DFT results

We ran r²SCAN on Y2Pt3AgGa4 (No. 115) and found that its volume per atom is 18.7 Å³ per atom. We ran r²SCAN on HfTiZn4 (No. 47) and found that its magnitude of e²qQ/h at the Ti site is 34.4 MHz and its frequency of the uppermost Ti NQR line is 7.37 MHz. When La3Ir2B2N3 (I4/mmm) is calculated with r²SCAN, the B 2p electron count per atom (filled states) is 2.1, the centre of gravity of the occupied B 2p states with respect to the Fermi energy is -4.87 eV, the N 2p electron count per atom (filled states) is 4.0 and the centre of gravity of the occupied N 2p states with respect to the Fermi energy is -3.06 eV. We ran r²SCAN on Ti5MnIr6 (No. 10) and found that its largest local spin moment inside an integration sphere is 3.89 μB. We ran HSE on NaGdPd2F8 (No. 97) and found that its calculated lowest direct bandgap is 3.36 eV. When NaCu6Se4 (No. 166) is calculated with r²SCAN, the mean Bader effective charge Q_B of Na is 0.86 e, the mean Bader effective charge Q_B of Cu is 0.41 e and the mean Bader effective charge Q_B of Se is -0.83 e. When Ni4Rh3Ir (No. 12) is calculated with r²SCAN, the Ni 3d PDOS at E_F (states/eV/Ni atom) is 1.03, the Rh 4d PDOS at E_F (states/eV/Rh atom) is 1.07 and the Ir 5d PDOS at E_F (states/eV/Ir atom) is 1.09. When Mg3Zr5 (Pmm2) is calculated with r²SCAN, the mean Bader basin volume V_Bader of Mg is 11.3 Å^3 and the mean Bader basin volume V_Bader of Zr is 29.9 Å^3.